Calculated properties

atomic F on a single PtS2 sheet (1T polytype, isolated adatom) by r2SCAN+rVV10 => adatom–S bond length (shortest) at the most stable site 1.70 Å, height above the topmost atom of the clean surface at the most stable adsorption site 1.45 Å, net Bader charge at the lowest-energy adsorption site -0.60 e, adatom spin moment magnitude (Hirshfeld) at the preferred adsorption site 0.11 μ_B
atomic V on a single ZrS2 sheet (1T polytype, isolated adatom) by r2SCAN+rVV10 (remark: may depend on the cell and k-mesh) => adatom–S bond length (shortest) at the most stable site 2.30 Å, height above the topmost atom of the clean surface at the most stable adsorption site 0.85 Å, net Bader charge at the lowest-energy adsorption site 1.20 e, adatom spin moment magnitude (Hirshfeld) at the preferred adsorption site 2.48 μ_B
single Pb adatom on one-layer WS2 by r2SCAN+rVV10 => adatom–S bond length (shortest) at the most stable site 2.68 Å, height above the topmost atom of the clean surface at the most stable adsorption site 2.67 Å, net Bader charge at the lowest-energy adsorption site 0.25 e, adatom spin moment magnitude (Hirshfeld) at the preferred adsorption site 1.44 μ_B